| formula | system | theory | remark | result |
|---|---|---|---|---|
| the reaction SiIOCH(CH2N(CH3)2)(CH3)* → dmap* + SiI* on Si-terminated NiSi2(111) | dmap: 1-dimethylamino-2-propoxide | harmonic transition-state theory on rev-vdW-DF2 | this method missed its lab check on barriers | log10 of the forward rate constant in s⁻¹ at 200 °C 10.1; log10 of the forward rate constant in s⁻¹ at 300 °C 10.6; log10 of the forward rate constant in s⁻¹ at 400 °C 10.9; log10 of the reverse rate coefficient in s⁻¹ per surface site at 300 °C, for unit coverages of the reacting species 7.2 |
| breakdown of CH3C(O)2CC(C)O already adsorbed on molybdenum (110) into CH3C(O)O* and CC(C)O* | - | harmonic transition-state theory on rev-vdW-DF2 | this method missed its lab check on barriers | log10 of the forward rate constant in s⁻¹ at 200 °C 7.2; log10 of the forward rate constant in s⁻¹ at 300 °C 8.3; log10 of the forward rate constant in s⁻¹ at 400 °C 9.1; log10 of the reverse rate coefficient in s⁻¹ per surface site at 300 °C, for unit coverages of the reacting species 6.9 |
| ring opening of adsorbed cyclo[CCHCHCHCH] to adsorbed CHCHCHCCH on the mixed Hf/N-terminated HfN(100) surface | - | harmonic transition-state theory on optB88-vdW//rev-vdW-DF2 | the same calculation in rev-vdW-DF2 missed its lab check on barriers; the program warned about an electronic state | log10 of the forward rate constant in s⁻¹ at 200 °C -5.8; log10 of the forward rate constant in s⁻¹ at 300 °C -2.5; log10 of the forward rate constant in s⁻¹ at 400 °C -0.2; common logarithm of the rate constant of the back reaction in s⁻¹ at 300 °C 5.2 |
| CH3C(C)CHC(CH)CH3* → CH3C(CH)CHC(C)CH2* + H* on Ru(10-15) | - | harmonic transition-state theory on r2SCAN+rVV10//rev-vdW-DF2 | the same calculation in rev-vdW-DF2 missed its lab check on barriers | log10 of the forward rate constant in s⁻¹ at 200 °C 12.6; log10 of the forward rate constant in s⁻¹ at 300 °C 12.7; log10 of the forward rate constant in s⁻¹ at 400 °C 12.7; log10 of the reverse rate coefficient in s⁻¹ per surface site at 300 °C, for unit coverages of the reacting species 9.9 |
| the reaction SiN(C(CH3)(NCH(CH3)2))(CH(CH3)2)* → iPr-amd* + Si* on Ni/Si-terminated NiSi(111) | iPr-amd: N,N'-diisopropylacetamidinate | harmonic transition-state theory on r2SCAN+rVV10//rev-vdW-DF2 | the same calculation in rev-vdW-DF2 missed its lab check on barriers; the barrier may be too low, as DFT didn't follow the whole path | log10 of the forward rate constant in s⁻¹ at 200 °C 2.6; log10 of the forward rate constant in s⁻¹ at 300 °C 4.4; log10 of the forward rate constant in s⁻¹ at 400 °C 5.7; log10 of the reverse rate coefficient in s⁻¹ per surface site at 300 °C, for unit coverages of the reacting species 1.7 |
| the reaction WO2Cl2* → WOCl2* + O* on Si-terminated tetragonal WSi2(112) | - | harmonic transition-state theory on RPBE//rev-vdW-DF2 | an earlier saddle may be higher; it probably has a faster way to split | log10 of the forward rate constant in s⁻¹ at 200 °C 0.4; log10 of the forward rate constant in s⁻¹ at 300 °C 2.6; log10 of the forward rate constant in s⁻¹ at 400 °C 4.1; log10 of the reactive sticking coefficient at 300 °C -3.4 |
| CHCHCHCHC(C)O* → CCHCHCHC(C)O* + H* on Ir(211) | - | harmonic transition-state theory on RPBE//rev-vdW-DF2 | - | log10 of the forward rate constant in s⁻¹ at 200 °C 3.7; log10 of the forward rate constant in s⁻¹ at 300 °C 5.3; log10 of the forward rate constant in s⁻¹ at 400 °C 6.4; log10 of the reverse rate coefficient in s⁻¹ per surface site at 300 °C, for unit coverages of the reacting species 4.4 |
| elementary step CCHCHCHC* → CHCHCHC* + C* over Rh(111) in the presence of 4.0 preadsorbed N* per nm² | A = 1.01 nm² | harmonic transition-state theory on rev-vdW-DF2 | this method missed its lab check on clean surfaces' barriers | log10 of the forward rate constant in s⁻¹ at 200 °C -5.7; log10 of the forward rate constant in s⁻¹ at 300 °C -2.5; log10 of the forward rate constant in s⁻¹ at 400 °C -0.3 |
| dissociation of adsorbed AlH2Br into AlH2* and Br* on Al-terminated Al3Ti(110) | - | harmonic transition-state theory on rev-vdW-DF2 | this method missed its lab check on barriers | log10 of the forward rate constant in s⁻¹ at 200 °C 10.7; log10 of the forward rate constant in s⁻¹ at 300 °C 11.1; log10 of the forward rate constant in s⁻¹ at 400 °C 11.4; log10 of the reverse rate coefficient in s⁻¹ per surface site at 300 °C, for unit coverages of the reacting species 12.5; log10 of the reactive sticking coefficient at 300 °C 0.0 |
| reaction B2* → 2 B* on Ni-terminated δ-Ni2Si(100) (axes b < a < c) | - | harmonic transition-state theory on optB88-vdW//rev-vdW-DF2 | the same calculation in rev-vdW-DF2 missed its lab check on barriers; the saddle has no imaginary mode on a rigid slab; the surface itself rearranges | log10 of the forward rate constant in s⁻¹ at 200 °C 8.7; log10 of the forward rate constant in s⁻¹ at 300 °C 9.5; log10 of the forward rate constant in s⁻¹ at 400 °C 10.0 |
| reaction Ti(CH3)2(Cp)* → Ti(CH3)2* + (Cp)* on Si-terminated C54-TiSi2(111) | - | harmonic transition-state theory on rev-vdW-DF2 | this method missed its lab check on barriers; the path may rise further; only an estimate, as no saddle converged | log10 of the forward rate constant in s⁻¹ at 200 °C 0.8; log10 of the forward rate constant in s⁻¹ at 300 °C 2.8; log10 of the forward rate constant in s⁻¹ at 400 °C 4.3 |
| reaction CH3OH* + Cl* → CH3O* + HCl* on the W(110) surface | - | harmonic transition-state theory on RPBE//rev-vdW-DF2 | - | log10 k_fwd (s⁻¹ per site, unit coverages) at 200 °C 2.4; log10 k_fwd (s⁻¹ per site, unit coverages) at 300 °C 4.6; log10 k_fwd (s⁻¹ per site, unit coverages) at 400 °C 6.1; log10 of the reverse rate coefficient in s⁻¹ per surface site at 300 °C, for unit coverages of the reacting species 11.4 |
| reaction MoO2Cl2* + H* → MoO2Cl* + HCl* on Mo/Si-terminated tetragonal MoSi2(110) | - | harmonic transition-state theory on RPBE//rev-vdW-DF2 | probably too high; only an estimate, as no saddle converged | log10 k_fwd (s⁻¹ per site, unit coverages) at 200 °C 1.2; log10 k_fwd (s⁻¹ per site, unit coverages) at 300 °C 3.7; log10 k_fwd (s⁻¹ per site, unit coverages) at 400 °C 5.4; log10 of the reverse rate coefficient in s⁻¹ per surface site at 300 °C, for unit coverages of the reacting species 11.6 |
| the reaction CHCHCH* → C2H2* + CH* on Si-terminated IrSi(011) (axes b < a < c) | - | harmonic transition-state theory on RPBE//rev-vdW-DF2 | - | log10 of the forward rate constant in s⁻¹ at 200 °C -8.0; log10 of the forward rate constant in s⁻¹ at 300 °C -4.4; log10 of the forward rate constant in s⁻¹ at 400 °C -1.8; log10 of the reverse rate coefficient in s⁻¹ per surface site at 300 °C, for unit coverages of the reacting species 7.5 |
| reaction cyclo[CCHCHCHCH]* → cyclo[CCCHCHCH]* + H* on Al-terminated γ-TiAl(110) | - | harmonic transition-state theory on r2SCAN+rVV10//rev-vdW-DF2 | the same calculation in rev-vdW-DF2 missed its lab check on barriers; the slab's lower magnetic state isn't used | log10 of the forward rate constant in s⁻¹ at 200 °C 13.0; log10 of the forward rate constant in s⁻¹ at 300 °C 13.1; log10 of the forward rate constant in s⁻¹ at 400 °C 13.1; log10 of the reverse rate coefficient in s⁻¹ per surface site at 300 °C, for unit coverages of the reacting species 1.8 |
| CH3CH2CH3* dissociation to CH3CH2CH2* + H* on Si-terminated RhSi(011), a MnP-type structure indexed with b < a < c | - | harmonic transition-state theory on rev-vdW-DF2 | this method missed its lab check on barriers | log10 of the forward rate constant in s⁻¹ at 200 °C 0.7; log10 of the forward rate constant in s⁻¹ at 300 °C 2.6; log10 of the forward rate constant in s⁻¹ at 400 °C 3.9; log10 of the reverse rate coefficient in s⁻¹ per surface site at 300 °C, for unit coverages of the reacting species 1.1; log10 of the reactive sticking coefficient at 300 °C -9.5 |
| the reaction AlF* → Al* + F* on Al-terminated Al3Ta(110) | - | harmonic transition-state theory on rev-vdW-DF2 | this method missed its lab check on barriers | log10 of the forward rate constant in s⁻¹ at 200 °C 11.6; log10 of the forward rate constant in s⁻¹ at 300 °C 11.7; log10 of the forward rate constant in s⁻¹ at 400 °C 11.8; log10 of the reverse rate coefficient in s⁻¹ per surface site at 300 °C, for unit coverages of the reacting species 10.4; log10 of the reactive sticking coefficient at 300 °C 0.0 |
| reaction Al(N(CH3)2)2(Me-amd)* → Al(N(CH3)2)(Me-amd)* + N(CH3)2* on Al-terminated θ-CuAl2(001) | Me-amd: N,N'-dimethylacetamidinate | harmonic transition-state theory on r2SCAN+rVV10//rev-vdW-DF2 | the same calculation in rev-vdW-DF2 missed its lab check on barriers | log10 of the forward rate constant in s⁻¹ at 200 °C -0.3; log10 of the forward rate constant in s⁻¹ at 300 °C 2.2; log10 of the forward rate constant in s⁻¹ at 400 °C 4.0; log10 of the reverse rate coefficient in s⁻¹ per surface site at 300 °C, for unit coverages of the reacting species 1.2; log10 of the reactive sticking coefficient at 300 °C 0.0 |
| dissociation of adsorbed CoH(PF2) into adsorbed Co(PF2) and H on the Al/Co-terminated CoAl(110) surface | - | harmonic transition-state theory on RPBE//rev-vdW-DF2 | - | log10 of the forward rate constant in s⁻¹ at 200 °C 12.3; log10 of the forward rate constant in s⁻¹ at 300 °C 12.4; log10 of the forward rate constant in s⁻¹ at 400 °C 12.5; log10 of the reverse rate coefficient in s⁻¹ per surface site at 300 °C, for unit coverages of the reacting species 11.3 |
| breakdown of CHCCHCHC already adsorbed on nickel (111) into CCHCHC* and CH* | - | harmonic transition-state theory on optB88-vdW//rev-vdW-DF2 | the same calculation in rev-vdW-DF2 missed its lab check on barriers | log10 of the forward rate constant in s⁻¹ at 200 °C 0.7; log10 of the forward rate constant in s⁻¹ at 300 °C 2.8; log10 of the forward rate constant in s⁻¹ at 400 °C 4.3; log10 of the reverse rate coefficient in s⁻¹ per surface site at 300 °C, for unit coverages of the reacting species 6.4 |
| breakdown of CHC(O)CF(O)O already adsorbed on copper (111) into CHCO* and OCFO* | - | harmonic transition-state theory on RPBE//rev-vdW-DF2 | - | log10 of the forward rate constant in s⁻¹ at 200 °C 7.2; log10 of the forward rate constant in s⁻¹ at 300 °C 8.2; log10 of the forward rate constant in s⁻¹ at 400 °C 8.9; log10 of the reverse rate coefficient in s⁻¹ per surface site at 300 °C, for unit coverages of the reacting species -11.5 |